DFT results

[r2SCAN] Li6NBr3 (I4/m): hole conductivity effective mass (directional harmonic mean) = 2.688 m0